DFT results

* lithium silver iron telluride LiAgFe2Te4 (space group P222): r2SCAN+rVV10 density 5.41 g/cm3, cohesive energy of the solid 3.29 eV atom⁻¹
* Lu-V-Os compound LuVOs2 (space group Pm-3m): DFT-r2SCAN density 15.88 g/cm3, decomposition energy (negative if stable) 142 meV per atom, cohesive energy of the solid 6.57 eV atom⁻¹, D(EF) 0.19 per eV per atom
* scheelite-type RbOsO4: DFT-r2SCAN density 4.98 g/cm3, decomposition energy (negative if stable) -17 meV per atom, cohesive energy of the solid 4.77 eV atom⁻¹
* cubic perovskite KNiF3: r2SCAN+rVV10 density 4.09 g/cm3, cohesive energy of the solid 4.38 eV atom⁻¹; vs measured: density = 3.99 g/cm³ (perovskite)
* Lu2O2Se (space group P63/mmc): rev-vdW-DF2 density 9.40 g/cm3
* rubidium gold arsenide Rb3Au3As2 (space group R-3m): DFT-r2SCAN density 6.81 g/cm3, decomposition energy (negative if stable) -71 meV per atom, cohesive energy of the solid 2.86 eV atom⁻¹
* Y-Mg compound YMg3 (space group Pm-3m): DFT-r2SCAN density 2.64 g/cm3, cohesive energy of the solid 2.38 eV atom⁻¹, D(EF) 0.82 per eV per atom
* Ba2ScO3F (space group P4/nmm): DFT-PBE density 5.36 g/cm3, decomposition energy (negative if stable) -44 meV per atom, cohesive energy of the solid 5.89 eV atom⁻¹
* cesium nickel oxide Cs2NiO3 (space group C2/m): r2SCAN+rVV10 density 4.86 g/cm3, cohesive energy of the solid 3.80 eV atom⁻¹
* cesium nickel selenide Cs2Ni3Se4 (space group Fmmm): DFT-r2SCAN density 5.14 g/cm3, decomposition energy (negative if stable) -72 meV per atom, cohesive energy of the solid 3.61 eV atom⁻¹
* palladium silver silicide Pd2AgSi (space group P4/mmm): DFT-r2SCAN density 9.76 g/cm3, decomposition energy (negative if stable) 124 meV per atom, cohesive energy of the solid 4.32 eV atom⁻¹, D(EF) 0.24 per eV per atom
* cadmium iron sulfide CdFe2S4 (space group P-421m): DFT-r2SCAN density 3.72 g/cm3, decomposition energy (negative if stable) 106 meV per atom, cohesive energy of the solid 3.68 eV atom⁻¹